Calculated properties

Q: What does r²SCAN+rVV10 with HSE06 band edges give for tetragonal CuInSe2(110) on chalcopyrite CuBS2(110)?
A: The valence offset (film less substrate) is 0.927 eV and the conduction offset (film less substrate) is -1.07 eV.

Q: What does r²SCAN+rVV10 give for P63/mmc Tm(0001) on P63/mmc Ru(0001)?
A: The work of separation is 4.36 J/m², the shortest distance across is 2.53 Å and the contact potential is -1.75 eV.

Task: estimate the r²SCAN+rVV10 result for Mo(110) on CaMoO4(001) (scheelite structure).
Answer: spacing 1.78 Å

Task: estimate the r²SCAN+rVV10 result for Ir(111) on YOF(0001) (remark: this method failed a lab check: a work of adhesion's change between two substrates).
Answer: work of separation 0.550 J/m², work of adhesion (at most twice the metal's surface energy) 0.550 J/m² and contact angle 144 degrees

Task: estimate the r²SCAN+rVV10 result for a stack of two La2PI2 monolayers.
Answer: work of separation 0.214 J/m², shear stiffness 8.01 GPa/nm and gap between the layers' outermost nuclei 3.43 Å

Task: estimate the r²SCAN+rVV10 with HSE06 band edges result for a film of bcc Na(110) on wurtzite-derived Zn2PN3(100) (remark: this method failed a lab check: a barrier's change between two metals on one substrate).
Answer: electron barrier 1.76 eV and hole barrier 2.45 eV

Task: estimate the r²SCAN+rVV10 with HSE06 band edges result for trigonal SrZn2As2(0001) on hexagonal MoTe2(0001).
Answer: valence offset (film less substrate) 0.784 eV and conduction offset (film less substrate) 0.663 eV

Task: estimate the r²SCAN+rVV10 result for I4/mcm Nb5Ge3(110) on Pbcn Mo2C(010).
Answer: work of separation 4.90 J/m², shortest distance across 2.11 Å and contact potential -0.530 eV

Task: estimate the r²SCAN+rVV10 with HSE06 band edges result for Pm-3m SrZrO3(110) on Fd-3m Ca2Ta2O7(110).
Answer: valence offset (film less substrate) -0.486 eV and conduction offset (film less substrate) 0.651 eV

In the lab, Pd on InP shows a Schottky barrier for electrons of 0.41 eV (single crystal, (110) face, n-type, clean UHV-cleaved surface, I-V) and a Schottky barrier for holes of 0.82 eV ((100) face, 300 K, p-type, chemically etched surface, I-V).
Task: estimate the r²SCAN with HSE06 band edges result for InP(001) with a Pd overlayer (remark: this method failed a lab check: a barrier's change between two contacts on one III–V crystal; this method failed a lab check: a barrier's change between two nitrides or other such compounds on Si or Ge).
Answer: electron barrier 0.338 eV and hole barrier 0.998 eV

Task: estimate the HSE06 + spin-orbit coupling result for In0.625Ga0.375As/In0.3125Al0.375Ga0.3125As on InP(001).
Answer: electron barrier from the first layer into the second 0.476 eV, hole barrier from the first layer into the second 0.172 eV, theoretical first layer's gap 0.536 eV and theoretical second layer's gap 1.18 eV

Task: estimate the HSE06 + spin-orbit coupling result for Al0.1875Ga0.8125As/Ge on Ge(110) (remark: this method failed a lab check: barrier for electrons).
Answer: electron barrier from the first layer into the second -0.0992 eV